{"compound": "corundum (Al2O3)", "system": "carbon–vacancy complex (C_O–V_O), charge +1, spin 1/2, about C1 symmetry, nucleus: O with 4 Al at 1.87 to 1.98 Å, 2.82 Å from the atom with the most spin", "method": "DD-PBE0 on HSE06 geometries", "isotropic hyperfine interaction with the oxygen-17 nucleus [MHz]": -9.94, "¹⁷O dipolar hyperfine coupling T (A∥ = a_iso + 2T) [MHz]": -2.89, "¹⁷O NQCC [MHz]": 1.89, "Voronoi spin population of the atom [electrons]": 0.016}
{"compound": "InGaZnO4", "space_group": "#10", "system": "silver incorporated on the gallium sublattice, Ga and Zn ordered in rows, charge -1, spin 1/2, about Cs symmetry, nucleus: O with 1 Ag at 2.09 Å and 3 In at 2.16 to 2.19 Å, 2.09 Å from the atom with the most spin", "method": "r²SCAN on HSE06 geometries", "remark": "in a test radical the isotropic part was over 25% off the all-electron value", "isotropic hyperfine interaction with the oxygen-17 nucleus [MHz]": -54.0, "¹⁷O dipolar hyperfine coupling T (A∥ = a_iso + 2T) [MHz]": -20.3}
{"compound": "low quartz (SiO2)", "system": "nitrogen–fluorine complex (N_O–F_i), charge +1, spin 1/2, about C1 symmetry, nucleus: O with 2 Si at 1.58 to 1.64 Å, 2.68 Å from the atom with the most spin", "method": "r²SCAN on HSE06 geometries", "remark": "in a test radical the isotropic part was over 25% off the all-electron value", "isotropic hyperfine interaction with the oxygen-17 nucleus [MHz]": -3.47, "¹⁷O dipolar hyperfine coupling T (A∥ = a_iso + 2T) [MHz]": -4.99}
{"compound": "monoclinic Ga2O3", "system": "nitrogen–vacancy complex (N_O–V_O), charge 0, spin 1/2, on the O site with 3 Ga at a mean 1.91 Å and the O site with 4 Ga at a mean 2.01 Å, about Cs symmetry, nucleus: O with 3 Ga at 1.83 to 1.94 Å, 4.3 Å from the atom with the most spin", "method": "DD-PBE0 on HSE06 geometries", "remark": "this charge is never the stable one", "isotropic hyperfine interaction with the oxygen-17 nucleus [MHz]": -8.51, "¹⁷O dipolar hyperfine coupling T (A∥ = a_iso + 2T) [MHz]": -0.47, "¹⁷O NQCC [MHz]": 5.25, "Voronoi spin population of the atom [electrons]": 0.004}
{"compound": "monoclinic HfO2", "space_group": "#14", "system": "copper incorporated on the hafnium sublattice, charge +1, spin 1, about C1 symmetry, nucleus: O with 1 Cu at 1.84 Å and 2 Hf at 2.32 to 2.41 Å, with the most spin", "method": "r²SCAN on HSE06 geometries", "remark": "a lower, rearranged state exists; the ground state is unsure; in a test radical the isotropic part was over 25% off the all-electron value", "isotropic hyperfine interaction with the oxygen-17 nucleus [MHz]": -49.0, "¹⁷O dipolar hyperfine coupling T (A∥ = a_iso + 2T) [MHz]": -51.8}
{"compound": "rutile (TiO2)", "system": "oxygen vacancy, charge 0, spin 1, about C1 symmetry, nucleus: O with 3 Ti at 1.88 to 2.03 Å, 2.03 Å from the atom with the most spin", "method": "r²SCAN on HSE06 geometries", "remark": "in a test radical the isotropic part was over 25% off the all-electron value", "isotropic hyperfine interaction with the oxygen-17 nucleus [MHz]": 1.82, "¹⁷O dipolar hyperfine coupling T (A∥ = a_iso + 2T) [MHz]": -0.96}
{"compound": "cubic Y2O3", "space_group": "Ia-3", "system": "interstitial O, charge -1, spin 1/2, about C1 symmetry, nucleus: O with 4 Y at 2.24 to 2.34 Å and 1 O at 2.29 Å, 2.29 Å from the atom with the most spin", "method": "PBEsol on HSE06 geometries", "remark": "this charge is never the stable one", "isotropic hyperfine interaction with the oxygen-17 nucleus [MHz]": -38.5, "¹⁷O dipolar hyperfine coupling T (A∥ = a_iso + 2T) [MHz]": -44.0, "¹⁷O NQCC [MHz]": -4.07, "Voronoi spin population of the atom [electrons]": 0.286}